{"compound": "GaIn2AsSb2", "space_group": "I-4m2", "system": "(100) slab, 4.4 Å thin film", "method": "r2SCAN", "electron affinity χ [eV]": 3.88}
{"compound": "VTiO4", "space_group": "P2_1/m", "system": "(001) slab, 17.9 Å thin film", "method": "LDA+U", "electron affinity χ [eV]": 4.00}
{"compound": "As2Te3 (arsenic telluride)", "system": "ultrathin sheet", "method": "rMS-RPBEl", "electron affinity χ [eV]": 4.16}
{"compound": "MnGa2O4 (manganese gallate)", "space_group": "C2/m", "system": "(110) slab, 8.6 Å thin film", "method": "LDA", "remark": "not the ground state", "electron affinity χ [eV]": 4.47}
{"compound": "ordered Mg0.2Hg0.8S0.2Te0.8", "space_group": "I-4m2", "system": "(100) slab, 4.5 Å thin film", "method": "SG4", "electron affinity χ [eV]": 4.20}
{"compound": "Sc4GeTe4", "space_group": "C2/m", "system": "(110) slab, 11.3 Å thin film", "method": "HSE06", "electron affinity χ [eV]": 4.09}
{"compound": "TeSe2", "system": "neutral missing Se atom (VSe) in a sheet, supercell of 36 atoms", "method": "HSE06", "remark": "doubtful: the cells may differ in a second way, such as a distortion that only some of them made, so their differences needn't come from the stated change", "electron affinity χ [eV]": 4.48}
{"compound": "PtSn4S5Se5", "space_group": "Cm", "system": "ultrathin sheet, 2-layer", "method": "optPBE-vdW", "remark": "doubtful", "electron affinity χ [eV]": 5.27}
{"compound": "W2S3Te", "space_group": "P2/m", "system": "sheet, 2 layers", "method": "LDA", "electron affinity χ [eV]": 4.65}
{"compound": "ordered InP0.75As0.25", "space_group": "P3m1", "system": "(11-20) slab, 8.4 Å thin film", "method": "HISS", "electron affinity χ [eV]": 3.60}
{"compound": "Sr2Sn", "space_group": "Pnma", "system": "(001) surface, 5.0 Å film", "method": "r2SCAN", "electron affinity χ [eV]": 1.83}
{"compound": "CuBaBSe3", "space_group": "C2/m", "system": "(100) slab, 15.4 Å thin film", "method": "rev-vdW-DF2", "remark": "doubtful: the cells may differ in a second way, such as a distortion that only some of them made, so their differences needn't come from the stated change", "electron affinity χ [eV]": 3.45}